Simulation summary

compound & space group & case & functional & remark & result \\
\hline
BeVMn & Ama2 & (010) surface, 3.9 Å film & DFT-PBEsol & doubtful & surface energy per unit area 3.19 J/m2 \\
AlSb & - & slab model of the (110) surface, thickness ≈ 8 Å, As substituted for the outermost Sb & DFT-PBEsol & - & WF 4.89 eV \\
(11$\bar{2}$0)-oriented NaNCO surface & R3m & d$_{slab}$ = 3.5 Å & DFT (LDA) & - & electron affinity χ 1.92 eV \\
(1 1 0)-oriented NbAs surface & I4$_{1}$md & d$_{slab}$ = 8.5 Å & DFT-PBEsol & - & nearest-neighbor distance averaged over all atoms 2.552 angstrom; vertical distance between the film's topmost and bottommost nuclei 7.550 angstrom; minimum atomic pair distance r$_{min}$ 2.466 angstrom \\